First-principles data

the gas-phase reaction InBr3(OMe2) → InBr3 + Me2O was studied in ωB97M(2)//PBE0-D3(BJ) (remark: this method missed its lab check), where its bond dissociation enthalpy at 298 K equals 94.5 kJ/mol. The point defect W(Al) in Al3Ti [I4/mmm, No. 139] (D0_22-ordered, aluminum site at Wyckoff 2b) was studied in PBEsol + defect scattering theory (remark: not checked against measurements), where its residual resistivity in the dilute limit (averaged over directions) equals 15.4 μΩ cm per at.%. The reaction GeH2(g) + Cl* → GeH2Cl* (insertion in a surface bond) at a surface Si atom on Cl-terminated Si(001)-(2×1) (periodic surface cell, 2.36 nm²) was studied in transition-state theory on RPBE//r2SCAN+rVV10 (remark: not checked against measurements), where its log10 of the rate of crossing the barrier in s⁻¹ (from the gas at 1 Torr, per free site, 400 °C) equals -1.8, its log10 of the rate of crossing the barrier in s⁻¹ (from the gas at 1 Torr, per free site, 600 °C) equals -1.0, its log10 of the rate of crossing the barrier in s⁻¹ (from the gas at 1 Torr, per free site, 800 °C) equals -0.4 and its log10 of the rate of crossing the barrier in s⁻¹ (from the gas at 1 Torr, per free site, 1000 °C) equals 0.0. the isolated neutral Ni–Y diatomic system (screened-to-unscreened ratio of the internuclear potential, for the lowest state found) was studied in scalar-relativistic r2SCAN (remark: not checked against measurements), where its screening function (1.2 Å apart) equals 0.00278, its screening function (1.3 Å apart) equals 0.00172, its screening function (1.4 Å apart) equals 0.00100, its screening function (1.5 Å apart) equals 0.000515, its screening function (1.6 Å apart) equals 0.000183 and its screening function (1.8 Å apart) equals -0.000187. Within HSE06 ΔSCF on r2SCAN+rVV10 geometries, a surface N atom (bonded to 4 Al; 2.5 Å below the surface's top heavy atom; one of 12 alike) of NH2/NH3-terminated AlN(0001) (3:1, one adsorbate on each top Al atom) (remark: its lab check passed, but had no case like this; the slab has an unscreened polarization field) is found to have a core-level N 1s binding energy (from the vacuum level, calibrated to one measured line) of 400.55 eV. the gas-phase dissociative electron attachment e⁻ + Ti(NH2)2(NMe2) → Ti(NH2)2⁻ + NMe2 was studied in B2GP-PLYP-D3(BJ)//ωB97X-D3(BJ) (remark: not checked against measurements; spin-contaminated), where its thermochemical threshold energy at 0 K equals 3.37 eV. Within rev-vdW-DF2, CH3NCH2 on (010)-oriented NiSi with a mixed Ni/Si terminating layer (crystal axes chosen so that b < a < c) (remark: this method missed its lab check) is found to have an adsorption energy (negative if bound) of -2.44 eV and a formation energy (against CH4(g), NH3(g) and H2(g)) of 0.67 eV. Within HSE06 on r2SCAN geometries, an O atom (bonded to 2 In, 1 Ga and 1 Zn at 1.90 to 2.42 Å) in a-InGaZnO4 (low density, 4.75 g/cc) (pristine structure from quench run 5) (remark: such values missed their lab check; a learned potential made the glass) is found to have a quadrupole coupling C_Q of ¹⁷O of -3.28 MHz. the formation of MoCl2* and Cl* from MoCl3* on the Mo/N-terminated β-Mo2N(001) slab was studied in harmonic transition-state theory on RPBE//rev-vdW-DF2, where its log10 of the forward rate constant in s⁻¹ (200 °C) equals 12.4, its log10 of the forward rate constant in s⁻¹ (300 °C) equals 12.4, its log10 of the forward rate constant in s⁻¹ (400 °C) equals 12.4 and its log10 of the backward rate constant in s⁻¹ (300 °C, per site at unit coverages) equals 9.3. Within r2SCAN with HSE06 band edges, interstitial Cu in alpha-quartz SiO2 [P3221] (with the pure elements as reservoirs) (remark: a lower state may be missing; not checked against measurements) is found to have a formation energy with Fermi level in mid gap of 2.22 eV and a most stable charge with Fermi level in mid gap of 1 e. An O atom (bonded to 1 In and 2 Ga; to 3 Ga without the defect; 2.52 Å from the defect) at interstitial H (charge -1; as H on metal; nearest metals Ga at 1.5 Å, Ga at 1.9 Å, Ga at 3.1 Å, Ga at 3.6 Å and In at 3.8 Å) in amorphous In-Ga-Zn-O (In:Ga:Zn = 2:3:1) was studied in r2SCAN meta-GGA (remark: not checked against measurements; a learned potential made the glass; usually not the lowest form at this charge; includes a lasting rearrangement of the glass; without the cell's charged background, about 0.2 eV higher per unit of positive charge; with the core hole its sign may differ), where its initial-state O 1s binding-energy shift (relative to its element's mean in the defect-free film) equals 0.07 eV and its initial-state O 1s binding-energy shift (relative to the same atom without the defect) equals -0.14 eV. Within rev-vdW-DF2//r2SCAN+rVV10, the etch step *NH2 + *NH → *N + NH3(g) (NH3 forming from NH2 and a neighbouring NH; once the site has reacted with 3 HCl) on (10-10) face of GaN with no preadsorbed species (supercell cross-section 0.99 nm²) (remark: not checked against measurements; a better way to the gas may need less; the initial surface may have a lower form) is found to have an overall barrier (largest rise from any state to a later one, desorption included) of 3.75 eV. a free-standing (101)-oriented anatase TiO2 film (I41/amd, 5 cation layers thick) (no adsorbates) was studied in one-shot HSE06 on r2SCAN+rVV10 orbitals and geometries (remark: not checked against measurements; the k-mesh can miss a band edge), where its ionisation energy (mean of both faces) equals 8.40 eV. The etch step (*NH)2(*O)SiF + H2O(g) → (*NH)(*O)SiF(OH) + *NH2 (H2O breaking the Si-N back bond) on amorphous Si2N2O with 1.7 NH2, 3.4 OH and 3.4 NH per nm² (at the Si that starts bonded to F at 1.59, O at 1.64, N at 1.69 and N at 1.71 Å, whose 1.71 Å bond breaks, 1.18 nm² cell) was studied in r2SCAN+rVV10 (remark: one patch of a glass that a learned potential made; one site of one small amorphous model; the surface is metastable, as it has a lower form), where its Si-O distance at the transition state (a bond that the reaction forms) equals 2.02 Å, its N-H distance at the transition state (a bond that the reaction forms) equals 1.22 Å, its O-H distance at the transition state (a bond that the reaction breaks) equals 1.29 Å, its Si-N distance at the transition state (a bond that the reaction breaks) equals 1.84 Å and its lower bound on the transition state's imaginary frequency equals 990 cm-1. Within LC-ωPBE-D3(BJ)/SMD//B3LYP-D4 with no outer waters, [Zn(H2O)6]²⁺ + C3H4N2 ⇌ [Zn(C3H4N2)(H2O)5]²⁺ + H2O in water (ligand, in any protonation state: imidazole) (remark: the same calculation in ωB97M-V/SMD missed its lab check; the method's mean absolute error on like measurements is 8.8 log units) is found to have a log10 of the binding constant at 25 °C of 3.9. The recoil ejection of Cl from the surface of initially bare monoclinic HfO2(-111), then modified (added HCl: 3.1 per nm²) (outermost Cl coordinated to 1 Hf of the surface, kicked straight out along the normal, lateral cell area 1.31 nm², 0 K) was studied in r2SCAN meta-GGA (remark: not checked against measurements), where its frozen-atom removal energy (to take neutral Cl far away with every atom frozen) equals 5.63 eV. the gas-phase dissociation BCl(NEt2) → BCl + NEt2 was studied in PBE0-D3(BJ)//ωB97X-D3(BJ) (remark: not checked against measurements), where its bond dissociation energy at 0 K equals 3.85 eV. Within r2SCAN meta-GGA, one added water molecule (whole or as two hydroxyls) in amorphous Ga-Zn oxide (Ga:Zn = 1:1) (at a site beside a void where it rests at charge 0 as two hydroxyls, with O bonded to Ga at 1.85 Å, Zn at 1.99 Å, Zn at 2.49 Å, and O bonded to Ga at 1.98 Å, Zn at 2.01 Å, Zn at 2.09 Å) (remark: a learned potential made the glass; not checked against measurements, and a related check on crystals missed; one site in one model; includes a lasting rearrangement of the glass) is found to have an energy as two hydroxyls less that as the whole molecule of -0.19 eV. Within r2SCAN+rVV10, pseudomorphic Pd on monolayer WSe2 (remark: this method missed its lab check on wetting) is found to have a binding energy per atom of the first monolayer against free atoms (positive if bound) of 2.79 eV. The point defect P(As) in alpha-As2Se3 (occupying 4e with 3 Se neighbours at an average 2.42 Å) was studied in DD-RSH-CAM (remark: this charge state isn't settled), where its distance from the P atom to its nearest neighbour, Se (charge 0) equals 2.28 Å, its displacement of the P atom from the lattice site (charge 0) equals 0.12 Å, its distance from the P atom to its nearest neighbour, Se (charge -2) equals 2.27 Å and its displacement of the P atom from the lattice site (charge -2) equals 0.27 Å. Within r2SCAN meta-GGA, near-interfacial V_O defect with one N atom added, a-Al2O3 on a-InGaZn4O7 (0.4 Å into the a-Al2O3 from interface 2) (remark: one site in one model; the same calculation in HSE06 missed its lab check) is found to have a transition level above valence band of amorphous InGaZn4O7 (+1/-1) of 0.58 eV. Within optB88-vdW//rev-vdW-DF2, TiCpCl3 adsorbed on N/Ti-terminated TiN(100) (remark: the same calculation in rev-vdW-DF2 missed its lab check on binding energies) is found to have a harmonic free energy of adsorption at 10 Pa (200 °C) of -0.85 eV, a harmonic free energy of adsorption at 10 Pa (300 °C) of -0.58 eV and a harmonic free energy of adsorption at 10 Pa (400 °C) of -0.32 eV. gaseous TaCl3(OtBu) (name: (tert-butoxo)trichlorotantalum) was studied in ωB97M-V//ωB97X-D3(BJ) (remark: not checked against measurements; spin-contaminated), where its adiabatic electron affinity equals 1.57 eV and its anion vertical detachment energy equals 2.41 eV. Within harmonic transition-state theory on optB88-vdW//rev-vdW-DF2, the surface reaction SiH3N(C(CH3)(NCH(CH3)2))(CH(CH3)2)(ads) → iPr-amd(ads) + SiH3(ads) on CoSi2(111) with Si termination (iPr-amd: N,N'-diisopropylacetamidinate) (remark: the same calculation in rev-vdW-DF2 missed its lab check on barriers) is found to have a log10 of the forward rate constant in s⁻¹ (200 °C) of 4.7, a log10 of the forward rate constant in s⁻¹ (300 °C) of 6.1, a log10 of the forward rate constant in s⁻¹ (400 °C) of 7.1, a log10 of the backward rate constant in s⁻¹ (300 °C, per site at unit coverages) of -1.8 and a log10 of the reaction probability per collision from the gas (300 °C) of -4.0.